## aluminum antimonide in P42/mnm
r²SCAN + SOC results
remark: The undoped crystal's own electrons and holes change the coefficient by 10 μV/K or more up to 10¹⁸ per cm³ at 900 K, and the second set's often at heavier doping and lower temperature too. Those values hang on the gap, and on giving electrons and holes the same relaxation time. r2SCAN usually makes a gap too narrow. HSE06 gives these bands a gap of 1.12 eV
undoped carriers of each sign (600 K): 3.6e+15 per cm³
undoped carriers of each sign (900 K): 1.5e+17 per cm³

## MgZn4Te5 in P3m1
r²SCAN + SOC results
undoped carriers of each sign (900 K): 1e+15 per cm³

## HfTi2N4 in Cmcm
HSE06 + SOC results
undoped carriers of each sign (300 K): 7e+19 per cm³
undoped carriers of each sign (600 K): 9.7e+19 per cm³
undoped carriers of each sign (900 K): 1.3e+20 per cm³

## Ga4AsP3 in P-43m
HSE06 + SOC results
undoped carriers of each sign (900 K): 3.6e+14 per cm³